DFT results

Zr4Mo3WSi4 (C2/m) by DFT-r2SCAN => mean distance from Mo to its 8 nearest neighbours 2.678 Å, mean distance from W to its 8 nearest neighbours 2.668 Å
orthorhombic CrMoRu6Al4 (Amm2, #38) by DFT-r2SCAN => mean distance from Mo to its 8 nearest neighbours 2.603 Å